First-principles data

| Formula | Case | Theory | Remark | Stable charge with the Fermi level at the VBM of GaN [e] | Stable charge with the Fermi level at the CBM of GaN [e] |
|---|---|---|---|---|---|
| V_O near the interfaces of SiO₂ on polar-terminated GaN | N-face (0001̄) GaN/a-SiO₂ interface 2, 1.4 Å into the SiO₂ | HISS | one site in one model; shallow levels aren't counted; includes a wider rearrangement of the stack | 2 | 0.00 |
| N vacancy complexed with F near the interface of coherently strained Al₀.₂₅Ga₀.₇₅N on GaN(0001) | 1.6 Å into the Al0.25Ga0.75N from interface 2, the N face, (000-1), of GaN against Al0.25Ga0.75N | HISS | one site in one model; shallow levels aren't counted | 2 | 0.00 |
| gallium vacancy near the interface of Al₂SiO₅ with the (0001) surface of GaN | interface 2: N-polar GaN(0001̄) against Al₂SiO₅, site 4.1 Å into GaN with 4 N neighbours | r2SCAN | one site in one model; shallow levels aren't counted; a nearby site is lower; a lower state of another sort isn't counted; the defect moves or rebonds away from this site | 3 | -3 |
| oxygen vacancy near the HfO₂/GaN(0001) interface | depth 3.9 Å in a-HfO₂ from interface 2 with the N face (0001̄) of GaN, site with 4 Hf neighbours | HISS | one site in one model; shallow levels aren't counted; the defect moves or rebonds away from this site; a lower structure may be missing | 2 | 0.00 |
| near-interface Si dangling bond (three N neighbours) with an extra S, Si₃N₄ on polar-face GaN | N-face (0001̄) GaN/a-Si₃N₄ interface 2, 1.0 Å into the Si₃N₄ | HSE06 | one site in one model; shallow levels aren't counted; a lower structure may be missing; the passivant also bonds to other atoms; its rebonding leaves an atom further out short of a bond | 1 | -1 |